compound & symmetry & case & functional & remark & result \\
\hline
amorphous InGaZnO4 of low density (4.75 g/cm³) & - & In atom (with a share of the trapped electrons; neighbours O at 2.13 and 2.19 Å; nearest metal Zn at 3.25 Å; 3.08 Å from the defect) at an O vacancy holding one H (charge -1; as H on metal; the missing O was bonded to 2 In and 1 Ga; nearest metals Ga at 1.9 Å, In at 2.0 Å, In at 3.1 Å, Zn at 3.1 Å and In at 3.8 Å) & r2SCAN & a learned potential made the glass; it may ionize in a larger cell; metals trap two of the electrons, and in HSE06 such forms are almost never as stable as charge +1 & Δn$_s$ in the atomic sphere relative to the same atom without the defect 0.34 \\
Ir & Fm$\bar{3}$m & Os solute substituting for Ir at the edge dislocation with Burgers vector 1/2⟨110⟩, Burgers vector b = 1/2⟨110⟩, ξ = ⟨112⟩, glide on (111), linear defect density of 1 per 9.4 Å & PBEsol & - & nearest-neighbor distance of Os at the dislocation core 2.59 Å; Löwdin charge on Os at the dislocation core 0.21 e; distance of the lowest-energy site from the dislocation core centre 1.3 Å; excess Voronoi cell volume at its preferred segregation site in the solute-free core 5.8 % \\
interstitial hydrogen just below the aluminum-terminated (110) surface of Al$_3$Ta & - & 7 H* per cell, areal density 10.0 nm⁻², weakest-binding one moved to its minimum-energy site in the first 2.15 Å under the surface, other H* staying adsorbed & rev-vdW-DF2 & - & height h of H above the top atoms of the bare surface -1.22 Å; closest hydrogen–tantalum contact distance 1.82 Å; closest hydrogen–aluminum contact distance 2.01 Å; nearest H–H distance for the H atom 2.18 Å; d(H–H) to the nearest other atom of the adlayer 2.18 Å; AIM atomic charge q_H -0.98 e \\
amorphous Ga-Zn-O with Ga:Zn = 5:1 & - & 60 Ga atoms, pristine, quenched model 2 & r2SCAN & not checked against measurements; a learned potential made the glass & site-to-site standard deviation of the initial-state gallium 1s core-level shift 0.30 eV; min. Ga 1s ΔE$_B$ (initial state, vs. mean) -0.95 eV; highest Ga 1s binding energy shift from the atoms' average in the initial-state approximation 0.54 eV \\
HfZrO4 & P21 & interstitial P, an ordered alloy & G0W0@r²SCAN + r²SCAN relaxation energies & a lower state may be missing; the host's gap may be too narrow; not converged with the cell's size; not checked against measurements & (+/-) CTL above the VBM 3.92 eV \\
gaseous RuBr3 & - & - & PBE0-D3(BJ) & - & electric dipole moment 0.24 D; E(HOMO) -7.73 eV; calculated E$_{LUMO}$ − E$_{HOMO}$ 3.09 eV; zero-point vibrational energy 6.3 kJ mol⁻¹; entropy at 298 K and standard pressure 381 J/(mol K); calculated harmonic wavenumber of the strongest IR absorption band 330 cm-1 \\
gas-phase dissociation AlCl3(NMe3) → AlCl3 + NMe3 & - & - & r²SCAN-D4//ωB97X-D3(BJ) & not checked against measurements & bond strength (BDE, 0 K) 1.85 eV \\
C54 TiSi$_2$ & Fddd & point defect Rh$_{\mathrm{Ti}}$ & RPBE & not checked against measurements & lowest eigenvalue of the elastic dipole tensor (positive for lattice expansion) -5.0 eV; P$_2$, elastic dipole tensor eigenvalue with P$_1$ ≤ P$_2$ ≤ P$_3$ (positive for expansion) -3.5 eV; largest principal value of the elastic dipole tensor (positive for lattice expansion) -1.6 eV \\
amorphous SiO$_2$ with 4.1 OH per 100 Å² of surface & - & RuO4 adsorbed on a full inhibitor layer of butanoic acid (bound by nPrCOOH + OH* → C4H7O2* + H2O; 3.4 per nm²), less one molecule per cell,, 1.45 nm² periodic slab, gas held at 10 Pa & transition-state theory on optB88-vdW//r²SCAN+rVV10 & not checked against measurements; one patch of a glass that a learned potential made; the slab has a lower form; with estimated vibrations & log10 θ$_{eq}$ of the intact molecule at 250 °C, neglecting reactions -6.7 \\
gas-phase reaction Ga(OEt)3 + HF → GaF(OEt)2 + EtOH & - & - & ωB97M(2)//PBE0-D3(BJ) & not checked against measurements & ΔH_298K for the reaction -22.3 kJ mol⁻¹ \\
amorphous Al$_2$O$_3$ with 7.2 OH per 100 Å² of surface & - & reaction [C2H5O]* + Ru(EtCp)2 → EtCp* + [C2H5O]Ru(EtCp) (Ru(EtCp)2 = bis(ethylcyclopentadienyl)ruthenium) at a full inhibitor layer of ethanol (bound by EtOH + OH* → C2H5O* + H2O; 5.4 per nm²), in-plane cell area 1.11 nm² & HSE06-D3(BJ)//r²SCAN+rVV10 & not checked against measurements; from a constrained structure, not a true saddle; one patch of a glass that a learned potential made; the slab has a lower form & E$_{TS}$ relative to the separated reactants 4.38 eV; transition-state energy relative to the adsorbed state 5.13 eV \\
free-standing ZrO$_2$ slab (parent phase: monoclinic P21/c, orientation: (001), cation layers: 2) & - & 27 Å² surface cell, 2 × (one O swapped for 2 F) on each of the top and bottom faces & one-shot HSE06 on r²SCAN+rVV10 orbitals and geometries & not checked against measurements; the k-mesh can miss a band edge & depth of the bulk conduction band minimum below the mean vacuum level of the two faces 5.13 eV \\